A Ga atom (bonded to 5 O; 3.00 Å from the defect) at interstitial H (charge -1; as H on metal; nearest metals Ga at 1.7 Å, Zn at 1.7 Å, Ga at 3.0 Å, Ga at 3.1 Å and Ga at 3.2 Å) in Ga-Zn-O in the amorphous phase (Ga:Zn at. ratio 5:1) was studied in LAK on r2SCAN geometries (remark: such values missed their lab check; a learned potential made the glass; usually not the lowest form at this charge; includes a lasting rearrangement of the glass), where its quadrupole coupling C_Q of ⁷¹Ga equals -17.7 MHz.

A Ga atom (bonded to 4 O; 3.84 Å from the defect) at an O vacancy (charge +2; the missing O was bonded to 1 Ga and 3 Zn; nearest metals Ga at 2.2 Å, Zn at 2.7 Å, Zn at 2.8 Å, Zn at 2.8 Å and Zn at 3.1 Å) in Ga-Zn-O in the amorphous phase (Ga:Zn at. ratio 1:1) was studied in HSE06 on r2SCAN geometries (remark: such values missed their lab check; a learned potential made the glass; includes a lasting rearrangement of the glass), where its quadrupole coupling C_Q of ⁷¹Ga equals 18.6 MHz.